{"formula": "A-lanthanum oxide", "case": "Cr_La, charge -1, spin 2, about C1 symmetry, nucleus: Cr with 4 O at 2.00 to 2.11 Å, part of the defect and with the most spin", "xc": "HSE", "remark": "not checked against measurements", "⁵³Cr quadrupole coupling constant [MHz]": -19.0, "asymmetry parameter η": 0.85}
{"formula": "disilicon dinitride oxide", "sg": "Cmc21", "case": "Cr_Si, charge -2, spin 2, about C1 symmetry, nucleus: Cr with 1 O at 1.90 Å and 3 N at 1.97 to 2.10 Å, part of the defect and with the most spin", "xc": "HSE", "remark": "not checked against measurements; the sign means little, as η is near 1", "⁵³Cr quadrupole coupling constant [MHz]": 16.3, "asymmetry parameter η": 0.93}